compound; symmetry; case; theory; remark; result
AuAg₆; R3̄; (112̄0) surface plane, 7.6 Å thick layer; DFT (PBEsol); -; specific surface energy 1.16 J/m²
Al₃InP₂As₂; Fmm2; -; GFN1-xTB (tight binding); -; mean atomic volume 22.6 A^3/atom
Zr2TiPtSi4; Pm; neutral Ti vacancy, 32-atom cell; DFT (PBE); doubtful: the average over energy may be far from the value at the Fermi level itself, and can even change the other way; DOS near EF (about ±0.4 eV) 0.534 states/eV per atom
Sc₂InN₃; P3̄m1; Cd_Sc center (site 1 of 2), substitution level 1/12; DFT (PBE); -; "a 3.259 Å; lattice parameter c 15.88 Å; average distance from the dopant site to its 6 nearest neighbors 2.408 Å; ΔV_atom/V_atom 1.154 %"
CsK₃; P4/mmm; (110) surface plane, 15.1 Å thick layer; DFT (PBEsol); -; "mean NN distance 4.586 Å; distance between the top and bottom atomic planes of the slab 12.57 Å; minimum interatomic distance 4.478 Å"
MoNiSi; F4̄3m; (110) surface plane, 9.9 Å thick layer; DFT (r2SCAN); doubtful: it includes the strain energy of another functional's geometry; specific surface energy 2.03 J/m²
Cd2ZnS2Se; P3m1; (11-20) surface, 8.3 Å film; DFT (PBE); -; specific surface energy 0.32 J/m²
CsO₃Cl; Pmn2₁; (100) surface plane, 9.8 Å thick layer; DFT (PBE); -; ionisation energy 6.25 eV
Si₃C; P3m1; -; LAK; -; DOS near EF (about ±0.4 eV) 0.082 states/eV per atom
ZrTi2N3; Immm; -; PET-MAD-S 1.6 (machine-learned potential); -; "modulus of rigidity (Hill average) 142.9 GPa; E_Hill 357.7 GPa; Poisson's ratio (Hill) 0.251; polycrystalline longitudinal elastic wave velocity vl 8.434 km s⁻¹; vt (polycrystal) 4.862 km s⁻¹; Debye temperature from elastic wave velocities 734.5 K"
MgO; -; film, in (001) orientation,, ~10 Å thick, outermost Mg replaced by Cu; optB86b-vdW; -; DOS near EF (about ±0.2 eV) 0.487 states/eV per atom
WPtPd; Imm2; (100) surface, 4.1 Å film; rev-vdW-DF2; doubtful: it includes the strain energy of another functional's geometry; specific surface energy 2.73 J/m²